Computed values

Q: What does rVV10 give for ordered Hf0.8Zr0.2S1.2Se0.8 (P3m1)?
A: The E_f is -1.5 eV per atom.

Task: estimate the r²SCAN result for Au6Zn2Cu (P-1).
Answer: near-Fermi-level density of states (DOS, window half-width ≈ 0.4 eV) 0.274 states/eV per atom and maximum zone-centre phonon frequency ω_max of the modelled cell 179.3 cm⁻¹

Task: estimate the r²SCAN result for SrIn2O4 (Pnma) (+2.4% uniaxial strain along [001]).
Answer: d_max from In to its first coordination shell 2.239 Å

Task: estimate the PET-MAD-S 1.6+D3(BJ) (machine-learned potential) result for Ga1 Se1 (C2/m).
Answer: wavenumber of the lowest-lying optical phonon at the Brillouin zone centre (negative if imaginary) 53.96 cm⁻¹

Q: What does MGGAC give for Al1 Au1 In4 Se8 (P-42m)?
A: The electron effective mass m* is 0.20 m₀.

Q: What does MACE-MPA-0 (machine-learned potential) give for Cu2CdSiS2Se2 (C2)?
A: The volume per atom is 21 Å³/atom.

Task: estimate the HSE result for Hf2TaN (Cmmm) (on the lattice of Hf2ZrN).
Answer: computed band gap 0.0 eV

Task: estimate the r²SCAN result for C1 Ti1 W1 (Cm).
Answer: λ_e-ph 0.348 and electronic mean free path ℓ at 300 K 4.660 nm

Task: estimate the HSE result for Ba1 Ir1 Ni1 O6 Sr1 (F-43m).
Answer: volume per atom 13 Å³/atom

Q: What does HSE give for ordered Ga0.75Al0.25P0.75Sb0.25 (Amm2)?
A: The volume per atom is 22 Å³/atom.

Q: What does GGA-PBEsol give for K1 Li2 P1 (Pmmn)?
A: The shear modulus (VRH average) is 15.08 GPa, the VRH Young's modulus is 37.42 GPa, the ν (Hill average) is 0.240, the speed of sound (longitudinal, polycrystalline) is 5.183 km/s and the polycrystalline transverse sound velocity is 3.029 km/s.

Task: estimate the r²SCAN result for Nb1 Si2 Ti1 (Pmc21).
Answer: E_f -0.7 eV per atom

Task: estimate the GGA-PBEsol result for Au1 Cu1 Li1 P1 Se4 (I-4).
Answer: computed band gap 0.3 eV

Task: estimate the r²SCAN result for Cd3Pt4Cu (I4/mmm) (remark: doubtful: two programs disagree under PBEsol).
Answer: unit-cell parameter c 15.18 Å

Task: estimate the PET-OMat-S (machine-learned potential) result for Rh1 Sn1 Zr6 (Pm-3) (remark: without LO-TO splitting).
Answer: ω_max(Γ) 233 cm⁻¹

Q: What does r2SCAN+rVV10 give for NaIn2Br3 (Immm)?
A: The m_h* (harmonic average over directions) is 0.568 m₀.